DFT results

Crystal  System  Theory  Remark  Electron affinity (from the bulk band edge, mean of both faces) [eV]
substrate-free HfO2 film 6 cation layers thick, cut parallel to the (-101) plane of the monoclinic P21/c crystal  adsorbate-free  HSE06 on r2SCAN+rVV10 geometries  not checked against measurements; the k-mesh can miss a band edge  1.83